At the r²SCAN+rVV10 level, Os substituting for Mo in free-standing monolayer 2H-MoSe2 shows a thermodynamically stable charge state with the Fermi level at mid-gap of 0.00 e.
At the dielectric-dependent range-separated hybrid r²SCAN level, Ru substituting for Mo in free-standing monolayer 2H-MoS2 shows a thermodynamically stable charge state with the Fermi level at mid-gap of 0.00 e, a most positive stable charge state of 2 e and a q_min (stable charge states) of -1 e.
According to r²SCAN+rVV10, Si on Hf's site in free-standing monolayer 1T-HfS2 has a thermodynamically stable charge state with the Fermi level at mid-gap of 0.00 e.
At the dielectric-dependent range-separated hybrid r²SCAN level, Se interstitial within a freestanding 2H-WSe2 monolayer shows a thermodynamically stable charge state with the Fermi level at mid-gap of 0.00 e, a most positive stable charge state of 2 e and a q_min (stable charge states) of -1 e.
According to HSE, CH on P's site in free-standing monolayer phosphorene has a thermodynamically stable charge state with the Fermi level at mid-gap of 0.00 e and a one and only stable charge state of 0.00 e.
According to r²SCAN+rVV10, an adatom of Cl on free-standing monolayer 1T-SnSe2 has a thermodynamically stable charge state with the Fermi level at mid-gap of 1 e.
According to dielectric-dependent range-separated hybrid r²SCAN, free-standing 2H-MoTe2 monolayer with an adsorbed Au atom (remark: a further charge may be stable) has a thermodynamically stable charge state with the Fermi level at mid-gap of 0.00 e, a most positive stable charge state of 1 e and a q_min (stable charge states) of -1 e.
At the r²SCAN+rVV10 level, free-standing 2H-WS2 monolayer with an adsorbed C atom shows a thermodynamically stable charge state with the Fermi level at mid-gap of 0.00 e.
According to r²SCAN+rVV10, a vacancy of Sb beside a vacancy of Sb in free-standing monolayer antimonene (buckled honeycomb) has a thermodynamically stable charge state with the Fermi level at mid-gap of 0.00 e.
According to r²SCAN+rVV10, Pt vacancy in freestanding monolayer 1T-PtS2 has a thermodynamically stable charge state with the Fermi level at mid-gap of 0.00 e.
According to r²SCAN+rVV10, Re on W's site in free-standing monolayer WSSe (Janus 2H) has a thermodynamically stable charge state with the Fermi level at mid-gap of 1 e.
According to rev-vdW-DF2, Ge on B's site in free-standing monolayer h-BN has a thermodynamically stable charge state with the Fermi level at mid-gap of 0.00 e.
According to rev-vdW-DF2, Bi-for-Ga substitution in a freestanding monolayer of GaSe has a thermodynamically stable charge state with the Fermi level at mid-gap of 0.00 e.
According to r²SCAN+rVV10, tungsten ad-atom on a free-standing WSi2N4 sheet one layer thick has a thermodynamically stable charge state with the Fermi level at mid-gap of 0.00 e.
According to r²SCAN+rVV10, Cl on S's site in free-standing monolayer PdS2 (pentagonal) has a thermodynamically stable charge state with the Fermi level at mid-gap of 0.00 e.
According to r²SCAN+rVV10, N-for-Te substitution in a freestanding monolayer of GaTe has a thermodynamically stable charge state with the Fermi level at mid-gap of -1 e.
According to rev-vdW-DF2, interstitial C inside the layer in free-standing monolayer 1T-SnS2 has a thermodynamically stable charge state with the Fermi level at mid-gap of 1 e.
At the r²SCAN+rVV10 level, an adatom of Y on free-standing monolayer InSe (remark: a further charge may be stable) shows a thermodynamically stable charge state with the Fermi level at mid-gap of 1 e.
According to dielectric-dependent range-separated hybrid r²SCAN, Cl adatom on a freestanding 1T-phase ZrS2 monolayer has a thermodynamically stable charge state with the Fermi level at mid-gap of -1 e, a most positive stable charge state of 1 e and a q_min (stable charge states) of -1 e.
According to dielectric-dependent range-separated hybrid r²SCAN, O on Bi's site in free-standing monolayer BiOCl (remark: a further charge may be stable) has a thermodynamically stable charge state with the Fermi level at mid-gap of -1 e, a most positive stable charge state of 2 e and a q_min (stable charge states) of -2 e.
According to dielectric-dependent range-separated hybrid r²SCAN, Si-for-Ga substitution in a freestanding monolayer of GaS has a thermodynamically stable charge state with the Fermi level at mid-gap of 1 e, a most positive stable charge state of 1 e and a q_min (stable charge states) of -1 e.
At the rev-vdW-DF2 level, an adatom of K on free-standing monolayer 1T-PtSe2 shows a thermodynamically stable charge state with the Fermi level at mid-gap of 1 e.
At the r²SCAN+rVV10 level, Zn_Ge in a puckered GeSe single layer without substrate shows a thermodynamically stable charge state with the Fermi level at mid-gap of 0.00 e.